DFT results

[RPBE on r²SCAN geometries] hexagonal dipalladium silicide (#189), Au diffusion via vacancies, on Pd's site, paired with a vacancy of Pd (remark: not checked against measurements): solute-vacancy binding energy (positive if they attract) = 0.05 eV
[DFT (r2SCAN)] orthorhombic rhodium monosilicide (#62), Be diffusion via vacancies, on Si's site, paired with a vacancy of Si, axes b < a < c (remark: not checked against measurements): solute-vacancy binding energy (positive if they attract) = 0.09 eV